DFT results

* RhCoZrMg (F-43m): r²SCAN λ at the reflectance dip 450 nm, reflectance at the dip 44 %
* HfSe (P-6m2): HSE06 calculated fundamental gap including spin–orbit effects 0.00 eV
* ThTa4O12 (I4/mmm): r2SCAN shifted to the HSE06 gap no(589 nm) 2.12, refractive index along the c axis at 589 nm 2.28
* C10H8N4O2 (P21/c): r2SCAN+rVV10 energy above the ground-state hull 374 meV atom⁻¹, cohesive energy per atom 5.04 eV/atom, density ρ 1.51 g/cm3
* CsLa(CO3)2 (C2/c): r²SCAN magnitude of the La quadrupole coupling constant 46.9 MHz, maximum lanthanum nuclear quadrupole resonance (NQR) frequency 9.50 MHz, EFG Vzz (C) 2.90 ×10²¹ V/m², EFG asymmetry parameter η at the C site 0.19
* MgSrBaSbP (Cmc21): r2SCAN+rVV10 pressure coefficient of the band gap dE_g/dP -28.8 meV/GPa, calculated dE_g/d ln V 1.14 eV, calculated aV (lowest direct gap) 0.82 eV, bulk modulus under hydrostatic loading 39.4 GPa
* Bi2S3 (C2/m): r2SCAN+rVV10 mean Bader basin volume V_Bader of Bi 22.4 Å3, mean Bader basin volume V_Bader of S 28.5 Å3
* Sc2MgAu3 (P4/mmm): r²SCAN free-carrier plasma frequency 5.65 eV, root-mean-square Fermi velocity 6.41 ×10⁵ m/s, interconnect figure of merit ρλ 10.7 ×10⁻¹⁶ Ω m², lowest plasma frequency ωp 5.45 eV, largest principal plasma frequency 5.75 eV, figure of merit ρλ along the optimal transport axis 10.3 ×10⁻¹⁶ Ω m²
* Cr4Al13Ge4 (F-43m): r²SCAN mean Bader basin volume V_Bader of Cr 19.0 Å3, mean Bader basin volume V_Bader of Al 12.6 Å3, mean Bader basin volume V_Bader of Ge 22.5 Å3
* Hf4CuS8 (F-43m): r²SCAN reflectivity for light of wavelength 450 nm 31 %, reflectivity for light of wavelength 550 nm 37 %, reflectivity for light of wavelength 633 nm 28 %, reflectivity for light of wavelength 650 nm 27 %
* Pd4TiZrHfAs4 (Pm): r²SCAN avg. Bader charge (Hf) 1.79 e, avg. Bader charge (Zr) 1.66 e, avg. Bader charge (Ti) 1.45 e, avg. Bader charge (Pd) -0.46 e, avg. Bader charge (As) -0.77 e
* RhNiB (C2/m): r²SCAN free-carrier plasma energy without interband screening 4.18 eV, smallest principal Drude plasma energy ħω_p 3.92 eV, lowest plasmon energy 22.44 eV, plasmonic figure of merit −ε′/ε″ at 633 nm 0.15, solar absorptance of an opaque sample 38 %, fraction of daylight transmitted by a 10-nm-thick film 27 %
* GaBaLiAs2 (C2/m): r²SCAN splitting of the top two valence bands 0.01 eV
* PtV3N (C2/m): r²SCAN free-carrier plasma frequency 2.46 eV, root-mean-square Fermi velocity 1.92 ×10⁵ m/s, interconnect figure of merit ρλ 17.0 ×10⁻¹⁶ Ω m², lowest plasma frequency ωp 2.00 eV, largest principal plasma frequency 2.97 eV, figure of merit ρλ along the optimal transport axis 12.0 ×10⁻¹⁶ Ω m²
* NpIn2SrBr8 (P2/m): r2SCAN+rVV10 energy above the ground-state hull 135 meV atom⁻¹, cohesive energy per atom 3.48 eV/atom, density ρ 4.43 g/cm3, heat of formation with spin-orbit effects included -1.469 eV/atom
* AmRbCs2F6 (R-3m): r²SCAN net magnetic moment μ 0.60 μB/atom